DFT results

Q: What does r2SCAN with HSE06 band edges give for a hydrogen interstitial in Mg3Si6P8 [#212]?
A: The trap level E_t − E_v (+/-) is 1.84 eV and the trap depth E_c − E_t (+/-) is 0.85 eV.

Task: estimate the r2SCAN result for a (010)-oriented surface of β-lutetium pyrosilicate (terminated by Lu over 2 O).
Answer: vertical relaxation of surface lutetium (negative towards the centre of the slab) -0.25 angstrom

Q: What does r2SCAN with HSE06 band edges give for a lanthanum-site vacancy in KNaLaNbO5 [#129]?
A: The 300 K emission peak width (FWHM) for capture of a CBM electron by the -2 charge state is 0.80 eV.

Task: estimate the r2SCAN result for a (001)-oriented surface of TbAgAs2 [#62] (terminated by TbAgAs over As).
Answer: γ_surf 1.21 J/m2